Simulation summary

When WAs₂ [C2/m] (+1.2% (100) biaxial strain) is calculated with r²SCAN, the computed band gap is 0.00 eV.
We ran PET-MAD-S 1.6+D3(BJ) (machine-learned potential) on Hg₃Zn₃Se₄Te₂ [Cm] (+0.8% (100) biaxial strain) and found that its energy relative to the unstrained cell is 0.684 meV/atom and its mean in-plane stress, positive in tension is 0.510 GPa.
When TaTi₅Pt₂ [P4̄m2] is calculated with r²SCAN (remark: without LO-TO splitting), the highest zone-center phonon is 324 cm⁻¹.
We ran GGA-PBEsol on MgGeO3 [R3] (-3.6% biaxial strain in the (0001) plane, other dimensions held) and found that its energy relative to the unstrained cell is 41.83 meV/atom and its mean in-plane stress, positive in tension is -20.41 GPa.